First-principles data

Calculations on a two-dimensional (2D) nanosheet of Bi2PbTe4 with HSE06 yield an ionization energy of 5.78 eV.
Calculations on Zn2CdMgO4 in R3m with PBEsol yield a calculated smallest direct gap of 0.401 eV.